DFT results

LaPtSb (F-43m, cubic), temperature: 300
functional: hybrid DFT (HSE06)
phonon thermal conductivity in the direction of highest conductivity at 300 K from HSE06 Boltzmann transport calculations: 1.23 W/m-K
direction-averaged LTC in the isotopically pure limit at 300 K (phonon BTE at the HSE06 level): 1.23 W/m-K
HSE06 four-phonon scattering fraction for heat-carrying modes at 300 K: 19 %
HSE06 BTE mean free path Λ50 at 50% thermal conductivity accumulation at 300 K: 13.6 nm
HSE06 lattice thermal conductivity in the a direction at 300 K from the phonon BTE: 1.23 W/m-K
κph,b (300 K, HSE06 BTE): 1.23 W/m-K

LiCo4AlO8 (F-43m), temperature: 300
functional: hybrid DFT (HSE06)
phonon thermal conductivity in the direction of highest conductivity at 300 K from HSE06 Boltzmann transport calculations: 77.49 W/m-K
direction-averaged LTC in the isotopically pure limit at 300 K (phonon BTE at the HSE06 level): 78.24 W/m-K
4-phonon scattering normalised by total scattering for heat-transporting modes at 300 K (phonon Boltzmann equation, HSE06 hybrid DFT): 1.4 %
HSE06 BTE mean free path Λ50 at 50% thermal conductivity accumulation at 300 K: 289.4 nm
HSE06 lattice thermal conductivity in the a direction at 300 K from the phonon BTE: 77.49 W/m-K
κph,b (300 K, HSE06 BTE): 77.49 W/m-K

ilmenite-type MgSnO₃, temperature: 300
functional: hybrid DFT (HSE06)
phonon thermal conductivity in the direction of highest conductivity at 300 K from HSE06 Boltzmann transport calculations: 13.43 W/m-K
direction-averaged LTC in the isotopically pure limit at 300 K (phonon BTE at the HSE06 level): 13.39 W/m-K
4-phonon scattering normalised by total scattering for heat-transporting modes at 300 K (phonon Boltzmann equation, HSE06 hybrid DFT): 3.8 %
HSE06 BTE mean free path Λ50 at 50% thermal conductivity accumulation at 300 K: 85.5 nm
HSE06 lattice thermal conductivity in the a direction at 300 K from the phonon BTE: 13.43 W/m-K
κph,b (300 K, HSE06 BTE): 13.43 W/m-K
experimental value: MgSnO3 (phase not stated): thermal conductivity 0.0761 W/(cm K), or 7.61 W/(m K) (317.3 K, bulk density 5.18 g/cm3, water absorption 0.26%)

h-MgO (P6₃/mmc, hexagonal), temperature: 300, grain: 20
functional: hybrid DFT (HSE06)
phonon thermal conductivity in the direction of highest conductivity at 300 K from HSE06 Boltzmann transport calculations: 121.80 W/m-K
direction-averaged LTC in the isotopically pure limit at 300 K (phonon BTE at the HSE06 level): 83.99 W/m-K
4-phonon scattering normalised by total scattering for heat-transporting modes at 300 K (phonon Boltzmann equation, HSE06 hybrid DFT): 5.0 %
HSE06 BTE mean free path Λ50 at 50% thermal conductivity accumulation at 300 K: 85.5 nm
HSE06 lattice thermal conductivity in the a direction at 300 K from the phonon BTE: 56.11 W/m-K
κph,b (300 K, HSE06 BTE): 56.11 W/m-K
experimental value: MgO (Fm-3m): thermal conductivity 37.7 W/(m K) (298 K)

MgSiF₆ (R-3, rhombohedral)
functional: hybrid DFT (HSE06)
phonon thermal conductivity in the direction of highest conductivity at 300 K from HSE06 Boltzmann transport calculations: 5.26 W/m-K

Sr₂CoO₂I₂ (I4/mmm, tetragonal), temperature: 300
functional: HSE06+D3
remark: without scattering by spins
phonon thermal conductivity in the direction of highest conductivity at 300 K from HSE06 Boltzmann transport calculations: 3.60 W/m-K
direction-averaged LTC in the isotopically pure limit at 300 K (phonon BTE at the HSE06 level): 2.64 W/m-K
HSE06 lattice thermal conductivity in the a direction at 300 K from the phonon BTE: 3.60 W/m-K
κph,b (300 K, HSE06 BTE): 3.60 W/m-K
component of the lattice thermal conductivity tensor along c at 300 K (DFT-HSE06, BTE): 0.72 W/m-K

TaIrSn (F-43m, cubic), temperature: 300
functional: hybrid DFT (HSE06)
phonon thermal conductivity in the direction of highest conductivity at 300 K from HSE06 Boltzmann transport calculations: 23.31 W/m-K
direction-averaged LTC in the isotopically pure limit at 300 K (phonon BTE at the HSE06 level): 23.80 W/m-K
4-phonon scattering normalised by total scattering for heat-transporting modes at 300 K (phonon Boltzmann equation, HSE06 hybrid DFT): 5.0 %
HSE06 BTE mean free path Λ50 at 50% thermal conductivity accumulation at 300 K: 68.5 nm
HSE06 lattice thermal conductivity in the a direction at 300 K from the phonon BTE: 23.31 W/m-K
κph,b (300 K, HSE06 BTE): 23.31 W/m-K

zircon-type NbBO₄, temperature: 300
functional: hybrid DFT (HSE06)
phonon thermal conductivity in the direction of highest conductivity at 300 K from HSE06 Boltzmann transport calculations: 49.43 W/m-K
direction-averaged LTC in the isotopically pure limit at 300 K (phonon BTE at the HSE06 level): 40.71 W/m-K
4-phonon scattering normalised by total scattering for heat-transporting modes at 300 K (phonon Boltzmann equation, HSE06 hybrid DFT): 2.5 %
HSE06 BTE mean free path Λ50 at 50% thermal conductivity accumulation at 300 K: 110.3 nm
HSE06 lattice thermal conductivity in the a direction at 300 K from the phonon BTE: 36.06 W/m-K
κph,b (300 K, HSE06 BTE): 36.06 W/m-K

GaN, temperature: 300
functional: hybrid DFT (HSE06)
phonon thermal conductivity in the direction of highest conductivity at 300 K from HSE06 Boltzmann transport calculations: 237.42 W/m-K
direction-averaged LTC in the isotopically pure limit at 300 K (phonon BTE at the HSE06 level): 320.46 W/m-K
4-phonon scattering normalised by total scattering for heat-transporting modes at 300 K (phonon Boltzmann equation, HSE06 hybrid DFT): 5.0 %
HSE06 BTE mean free path Λ50 at 50% thermal conductivity accumulation at 300 K: 353.4 nm
HSE06 lattice thermal conductivity in the a direction at 300 K from the phonon BTE: 237.42 W/m-K
κph,b (300 K, HSE06 BTE): 237.42 W/m-K
experimental value: thermal conductivity 2 W/(cm K) (single crystal, 1e+18 carriers per cm³, in the basal plane, 298 K, n-type, laser flash)

MgSc₂O₄ (Fd-3m, cubic), temperature: 300
functional: hybrid DFT (HSE06)
phonon thermal conductivity in the direction of highest conductivity at 300 K from HSE06 Boltzmann transport calculations: 23.13 W/m-K
direction-averaged LTC in the isotopically pure limit at 300 K (phonon BTE at the HSE06 level): 23.29 W/m-K
4-phonon scattering normalised by total scattering for heat-transporting modes at 300 K (phonon Boltzmann equation, HSE06 hybrid DFT): 3.4 %
HSE06 BTE mean free path Λ50 at 50% thermal conductivity accumulation at 300 K: 112.8 nm
HSE06 lattice thermal conductivity in the a direction at 300 K from the phonon BTE: 23.13 W/m-K
κph,b (300 K, HSE06 BTE): 23.13 W/m-K

β-Sr₂SiO₄, temperature: 300
functional: hybrid DFT (HSE06)
phonon thermal conductivity in the direction of highest conductivity at 300 K from HSE06 Boltzmann transport calculations: 2.11 W/m-K
direction-averaged LTC in the isotopically pure limit at 300 K (phonon BTE at the HSE06 level): 1.72 W/m-K
4-phonon scattering normalised by total scattering for heat-transporting modes at 300 K (phonon Boltzmann equation, HSE06 hybrid DFT): 11.0 %
HSE06 BTE mean free path Λ50 at 50% thermal conductivity accumulation at 300 K: 13.0 nm
HSE06 lattice thermal conductivity in the a direction at 300 K from the phonon BTE: 1.58 W/m-K
κph,b (300 K, HSE06 BTE): 2.11 W/m-K

SrIr₂O₄ (Pnma, orthorhombic), temperature: 300
functional: hybrid DFT (HSE06)
phonon thermal conductivity in the direction of highest conductivity at 300 K from HSE06 Boltzmann transport calculations: 57.76 W/m-K
direction-averaged LTC in the isotopically pure limit at 300 K (phonon BTE at the HSE06 level): 30.03 W/m-K
4-phonon scattering normalised by total scattering for heat-transporting modes at 300 K (phonon Boltzmann equation, HSE06 hybrid DFT): 4.9 %
HSE06 BTE mean free path Λ50 at 50% thermal conductivity accumulation at 300 K: 69.9 nm
HSE06 lattice thermal conductivity in the a direction at 300 K from the phonon BTE: 14.07 W/m-K
κph,b (300 K, HSE06 BTE): 57.76 W/m-K

ZnBe₂Te₃ (P3m1, trigonal), temperature: 300
functional: hybrid DFT (HSE06)
phonon thermal conductivity in the direction of highest conductivity at 300 K from HSE06 Boltzmann transport calculations: 25.19 W/m-K
direction-averaged LTC in the isotopically pure limit at 300 K (phonon BTE at the HSE06 level): 25.29 W/m-K
4-phonon scattering normalised by total scattering for heat-transporting modes at 300 K (phonon Boltzmann equation, HSE06 hybrid DFT): 9.3 %
HSE06 BTE mean free path Λ50 at 50% thermal conductivity accumulation at 300 K: 135.9 nm
HSE06 lattice thermal conductivity in the a direction at 300 K from the phonon BTE: 25.19 W/m-K
κph,b (300 K, HSE06 BTE): 25.19 W/m-K

Cs₃AsTe₃ (R3m, rhombohedral), temperature: 300
functional: hybrid DFT (HSE06)
phonon thermal conductivity in the direction of highest conductivity at 300 K from HSE06 Boltzmann transport calculations: 0.43 W/m-K
direction-averaged LTC in the isotopically pure limit at 300 K (phonon BTE at the HSE06 level): 0.25 W/m-K
4-phonon scattering normalised by total scattering for heat-transporting modes at 300 K (phonon Boltzmann equation, HSE06 hybrid DFT): 21.2 %
HSE06 BTE mean free path Λ50 at 50% thermal conductivity accumulation at 300 K: 3.4 nm
HSE06 lattice thermal conductivity in the a direction at 300 K from the phonon BTE: 0.16 W/m-K
κph,b (300 K, HSE06 BTE): 0.16 W/m-K

Tl₄Al₃Si₃O₁₂F (P-43n, cubic), temperature: 300
functional: hybrid DFT (HSE06)
phonon thermal conductivity in the direction of highest conductivity at 300 K from HSE06 Boltzmann transport calculations: 1.58 W/m-K
direction-averaged LTC in the isotopically pure limit at 300 K (phonon BTE at the HSE06 level): 1.58 W/m-K
4-phonon scattering normalised by total scattering for heat-transporting modes at 300 K (phonon Boltzmann equation, HSE06 hybrid DFT): 16.0 %
HSE06 BTE mean free path Λ50 at 50% thermal conductivity accumulation at 300 K: 4.4 nm
HSE06 lattice thermal conductivity in the a direction at 300 K from the phonon BTE: 1.58 W/m-K
κph,b (300 K, HSE06 BTE): 1.58 W/m-K

ordered CuIn₀.₅Al₀.₅Se₂ (I-4, tetragonal), temperature: 300
functional: hybrid DFT (HSE06)
phonon thermal conductivity in the direction of highest conductivity at 300 K from HSE06 Boltzmann transport calculations: 5.13 W/m-K
direction-averaged LTC in the isotopically pure limit at 300 K (phonon BTE at the HSE06 level): 4.94 W/m-K
4-phonon scattering normalised by total scattering for heat-transporting modes at 300 K (phonon Boltzmann equation, HSE06 hybrid DFT): 16.6 %
HSE06 BTE mean free path Λ50 at 50% thermal conductivity accumulation at 300 K: 155.4 nm
HSE06 lattice thermal conductivity in the a direction at 300 K from the phonon BTE: 4.80 W/m-K
κph,b (300 K, HSE06 BTE): 4.80 W/m-K